First-principles data

a free-standing (011) film of 8 cation layers cut from polar orthorhombic (Pca21) HfO2, polar axis c, at -3% biaxial strain, with 1 × (OH⁻ added on the positive face and H⁺ added on the negative face) per 35 Å² cell | r2SCAN on r2SCAN+rVV10 geometries (remark: not checked against measurements; it may have no barrier to the lower form; sensitive to the arrangement of H; only metastable) | vacuum level on the side the polarization points toward minus that on the opposite side 0.69 eV
slab model of the orthorhombic Pca21 ZrO₂ (101) surface (free-standing, 8 cation layers), polar axis c, with 3 H2O taken up on each face and 1 × (H⁺ taken off on the positive face and H⁺ added on the negative face) per 37 Å² cell | r2SCAN on r2SCAN+rVV10 geometries (remark: not checked against measurements; sensitive to the arrangement of H) | vacuum level on the side the polarization points toward minus that on the opposite side -0.25 eV
slab model of the orthorhombic Pca21 Hf₀.₅Zr₀.₅O₂ (101) surface (free-standing, 8 cation layers), polar axis c, Hf and Zr in alternate planes, with 1 × (OH⁻ added on the positive face and H⁺ added on the negative face) per 37 Å² cell | HSE06 on r2SCAN+rVV10 geometries (remark: not checked against measurements; sensitive to the arrangement of H) | vacuum level on the side the polarization points toward minus that on the opposite side 0.23 eV | ionization energy shift with respect to the bare film (referenced to the bulk band edge, average of both faces) -0.48 eV